Calculated properties

B3LYP-D4/C-PCM with no outer waters run on [SiO(C6H5O)(OH)2]⁻ anion in water, tetrahedral, singlet, ligand bound by 1 phenolic O; ligand, in any protonation state: phenolate finished: bond length from Si to the ligand's phenolic O = 1.691 Å, bond length from Si to oxo = 1.563 Å, bond length from Si to hydroxide = 1.665 Å